Mo4NiCuAl10 in Pmmm, No. 47, aluminum-site tin (Sn_Al) (next to 6 Al, 2 Cu and 4 Mo), 1 in 20; PBEsol; substitution energy: 0.73 eV
ZnCdSn6Te8 in I4/mmm; v2-sregTM; computed energy band gap: 0.00 eV
Cr5Fe3 in Cmmm, No. 65; PBEsol; magnetic moment per atom: 0.74 μB per atom
Sc5O2 in P-1, No. 2; HSE06; density of states N(E) averaged over approximately E_F ± 0.4 eV: 0.666 states/eV per atom
Zr2PbO2 in I4/mmm; r²SCAN+rVV10; density of states N(E) averaged over approximately E_F ± 0.4 eV: 0.420 states/eV per atom
CrMn2Ga in Fm-3m, No. 225, neutral manganese-on-chromium antisite (Mn_Cr), 32-atom cell; r2SCAN (remark: doubtful: the cell isn't fully relaxed); density of states N(E) averaged over approximately E_F ± 0.4 eV: 0.834 states/eV per atom; spin polarisation of the electronic states near the Fermi level: -37.30 %; net spin magnetisation per cell: 80.99 μB; largest local spin magnetic moment μ_spin: 3.667 μB
Ca4YIn5 in P4/mmm, No. 123, (110) surface, 8.0 Å film; HISS (remark: doubtful: it includes the strain energy of another functional's geometry); surface energy σ: 0.75 J/m2
Ca3ZnAl3Ge2 in P31m, No. 157, germanium-site arsenic (As_Ge), 1 in 6; PBEsol; density of states N(E) averaged over approximately E_F ± 0.4 eV: 0.336 states/eV per atom
Ti2Nb2CN3 in P4mm, No. 99, neutral missing niobium atom (v_Nb) (next to 4 C and 2 N), 32-atom cell, from the pure elements; r²SCAN+SOC; defect formation enthalpy ΔH_f: 3.26 eV
Pb2Sn2S3Se in P4mm, No. 99, (110) surface, 14.7 Å film; r2SCAN; electron affinity: 3.40 eV
In6AsSb5 in P4mm, No. 99, neutral arsenic-on-antimony antisite (As_Sb) (site 2 of 5), 24-atom cell; HISS; density of states N(E) averaged over approximately E_F ± 0.4 eV: 0.333 states/eV per atom
LaIrPdSb2 in Cmme, No. 67, antimony-site lead (Pb_Sb) (4-fold site), 1 in 12; r2SCAN; unit cell dimension a: 6.554 angstrom; b-axis lattice constant: 6.568 angstrom; unit cell dimension c: 10.47 angstrom; mean dopant–neighbour distance over the 4 closest atoms: 2.708 angstrom; ΔV_atom/V_atom: 0.502 %